BiBO3 in R-3c by HSE06+D3 → calculated band gap 3.7 eV
cubic double perovskite barium zinc tungstate by DD-r2SCANH with spin-orbit coupling → DD-r²SCANH direct–fundamental gap difference Eg,dir − Eg 0.09 eV
PbB2O3F2 in Pc, #7 by r2SCAN+rVV10 → ρ_calc 6.49 g/cm3, energy of cohesion 5.84 eV/atom
Rb3TmF6 in Fm-3m, #225 by DFT-HSE06 (remark: 4f levels left out) → calculated band gap 8.0 eV
cobalt(II) pyrovanadate in C2/m, #12 by r2SCAN+U → maximum on-site magnetic moment 2.56 μB, saturation magnetisation μ_0M_s 0.00 T, FM stabilisation energy against the most favourable competing order -46 meV per magnetic atom
IrTeBr in P6_3mc, #186 by r2SCAN with spin-orbit coupling → spin splitting at the top of the valence band with the r2SCAN meta-GGA 237 meV, r2SCAN spin splitting at the conduction band minimum 34 meV, ΔE_valley (VBM, r2SCAN) 237 meV
Na2FePo2 in Ibam, #72 by r2SCAN+rVV10 → maximum on-site magnetic moment 3.35 μB, saturation magnetisation μ_0M_s 0.00 T, FM stabilisation energy against the most favourable competing order -26 meV per magnetic atom
LaCoNiSi2 in I-4m2, #119 by DFT-r2SCAN → volume per atom 16 Å³/atom
K2PdBr4 in C2/m by r2SCAN+rVV10 → magnetic moment 0.0 Bohr magnetons per atom
SmAg4In in F-43m, #216, compare: mixture by DFT (LDA) (remark: 4f levels left out) → volume in the local-density approximation 18.99 Å³/atom, LDA formation energy -0.288 eV/atom
TlHg3O2F3 in Cm by DFT-PBE → volume per atom 20 Å³/atom
wolfram in Pm-3n, #223, spin polarisation off by DFT-PBE → formation enthalpy 0.1 eV/atom
CsFe2F7 in P4/mbm, #127 by r2SCAN+U → calculated Eg^dir 3.94 eV
ordered Rb0.8Li0.2Cl in I4/m, #87 by r2SCAN+rVV10 → formation enthalpy -2.2 eV/atom
disodium selenide in P-62m, #189 by DFT-HSE06 → calculated Eg^dir 2.36 eV
Fe3Ir3Ga2 in I-42d by DFT-r2SCAN → magnetic moment 1.2 Bohr magnetons per atom
La(CN2)Cl in P2_1/m, #11 by DFT-HSE06 → calculated band gap 4.7 eV
Li2SiTeO6 in P-31c, #163 by r2SCAN+rVV10 → magnetic moment 0.0 Bohr magnetons per atom
Na2Be4CP2 in I4/mmm, #139 by r2SCAN+rVV10 → formation enthalpy -0.3 eV/atom
Rh3Zn5 in Im-3m, #229 by r2SCAN+rVV10 → volume per atom 13 Å³/atom
double perovskite Ca2LuNbO6 by DFT-HSE06 → calculated band gap 5.0 eV
CaZn2F6 in Aea2 by DFT-r2SCAN → volume per atom 12 Å³/atom
YScS3 in Pnma, #62 by r2SCAN+rVV10 → magnetic moment 0.0 Bohr magnetons per atom
VMn2Co3As3 in Imm2, #44, substrate: GaAs(001) by DFT-r2SCAN → epitaxial strain on GaAs(001) (best simple match) 2.6 %
Y7Mg3H8 in P4/mmm, #123 by DFT-r2SCAN → formation enthalpy -0.6 eV/atom
Li2PtS2 in Immm, #71 by DFT-r2SCAN → high-frequency dielectric constant ε∞ (r2SCAN) 6.40
NaLu2HF6 in P3, compare: mixture by BEEF-vdW against the same mixture → formation energy from competing phases (BEEF-vdW) 37 meV per atom
CuMn3O4 in R3m, #160 by DFT-r2SCAN → magnetic moment 0.0 Bohr magnetons per atom
Li3Lu3C2Cl4 in P-3m1 by DFT-HSE06 → calculated band gap 1.2 eV
Mg2MnNCl3 in P3m1, #156 by a learned potential, which relaxed it where DFT didn't → MLIP equilibrium volume V0 17.95 Å³/atom, formation energy (MLIP relaxation, no DFT) -1.529 eV/atom, energy above hull after MLIP-only relaxation 93 meV per atom
Hf3TaON5 in P1 by DFT-HSE06 → volume per atom 12 Å³/atom
IrAsBr in P-3m1, #164 by r2SCAN+D4 → ρ_calc 8.83 g/cm3, energy relative to competing phases 82 meV per atom